Calculated properties

Task: estimate the DFT-LDA result for silver tantalum sulfide (AgTaS3) in Cmcm.
Answer: calculated band gap 0.00 eV

Q: What does r²SCAN give for Ti2RhSi2 in P4/mbm?
A: The volume per atom is 14.5 Å³ per atom.